| Crystal | Symmetry | Case | Theory | Remark | Result |
|---|---|---|---|---|---|
| the reaction Rh(MeCp)(chd)* + O* → Rh(cyclo[CH2CHCHCHCHCH])(MeCp)* + OH* on Rh(211) precovered with 7.9 O per nm² | - | 1.78 nm² cell, chd: 1,3-cyclohexadiene | RPBE//rev-vdW-DF2 | the layer rearranges into a higher form than its reference, and a lower one may exist; it binds differently on the clean surface; the clean surface's cell may differ in width | transition-state destabilization relative to the clean surface, both energies referenced to the gas (positive = less stable) 3.35 eV |
| monoclinic HfO2 | P21/c | Si-vacancy pair (Si_Hf–V_O), O site with 3 Hf ligands, mean bond length 2.08 Å, net spin moment 0 μB when the charge is -2 and 1 μB when it is -3, metastable geometry at charge -3 | HISS | it has rearranged away from the named sites; one charge is never the lowest (negative U); this method missed its lab check | (3−/2−) triple acceptor level above the valence band 6.20 eV; (3−/2−) triple acceptor level below the conduction band 0.37 eV |
| a-SiO2 (normal density, bond-switching model) | - | one Cl2 molecule, at one cell's bottleneck, in a ring of 8 Si and 8 O atoms, centred 2.08 Å from the nearest atom of the undisturbed glass, closest contact Cl to O 2.68 Å, at the transition state | r2SCAN+rVV10 | the glass is a bond-switching model | highest harmonic eigenfrequency of the guest with the glass immobilised 540 cm^-1; ω_harm of the guest (2nd highest mode, fixed host) 260 cm^-1; 3rd highest guest harmonic frequency in the frozen-host approximation 240 cm^-1; harmonic vibrational frequency of the guest's 4th highest mode with the glass atoms frozen 100 cm^-1; harmonic vibrational frequency of the guest's 5th highest mode with the glass atoms frozen 80 cm^-1 |
| α-Al2O3 | - | F-Zn pair (F_O–Zn_Al), charge -1, spin 1/2, about C1 symmetry, nucleus: Al with 6 O at 1.85 to 1.98 Å, 4.71 Å from the atom with the most spin | HSE06 hybrid DFT | this charge is never the stable one | ²⁷Al nuclear quadrupole coupling constant (NQCC) 2.13 MHz; EFG asymmetry (Vxx − Vyy)/Vzz 0.36; Voronoi spin population of the atom 0.009 electrons; atomic s spin population ρs (PAW sphere) 0.005 electrons; p-orbital spin population in the atom's PAW sphere 0.003 electrons; integrated d spin density inside the atomic PAW sphere 0.001 electrons |
| hexagonal GaN | - | Al-B pair (Al_Ga–B_Ga), charge +1, Cs symmetry, local vibrational mode: the highest of 10 found about its light atoms | r2SCAN meta-GGA | further local modes may be missing | wave number within the harmonic approximation 922 cm^-1; harmonic vibrational frequency with the defect's ¹¹B replaced by ¹⁰B 953 cm^-1 |
| bromine-doped CdTe (F-43m) with a dopant concentration of 4.5×10²⁰ atoms/cm³ (3.12% of the tellurium replaced) | - | periodic doping, neutral charge state, lattice vectors held at pristine r2SCAN+rVV10 values, SOC off | LAK on r2SCAN geometries | the same calculation in HSE06 missed its lab check | calculated shift in band-gap energy when the undoped host is given as many electrons, balanced by a uniform positive background charge -0.004 eV |
| Mo | Im-3m | C-H pair (interstitial C and interstitial H), 108-site cell, pair separation 2.43 Å, 2 common host neighbours, C with 6 and H with 4 Mo neighbours | r2SCAN meta-GGA | not checked against measurements; the interaction reaches far, so further shells and periodic images may matter | binding energy of the complex (positive if association is favoured) -0.005 eV |
| Si3N4-on-silicon system with (001) substrate orientation | - | Si atom (bonded to 4 N at 1.68 to 1.79 Å; 2.3 Å from the defect's centre; 1.0 Å into the amorphous Si3N4 from the interface) at interstitial H (charge +1; 0.4 Å into the Si from the interface) in a stack | r2SCAN ΔSCF on HSE06 geometries | atoms' shifts narrowly missed their lab check; one small model of the interface; the frozen core made Si's shifts 12% too large in test molecules | Si 2p core-level shift (CLS) referenced to the same atom in the defect-free cell 0.79 eV |